wurtzite AlN (space group P6_3mc, No. 186), germanium–zirconium defect pair (Ge(Al)–Zr(Al))
functional: DFT-HSE06
remark: the host may rearrange around Ge_Al–Zr_Al(-2)
binding energy for Fermi level at the conduction band minimum (isolated defects minus complex): 1.28 eV

H13 Li1 Mg4 Ru2 (0001) (space group P6_3/mmc, No. 194), MgH3 termination above Ru, from the bulk band edges
functional: DFT-HSE06
ionization potential: 6.31 eV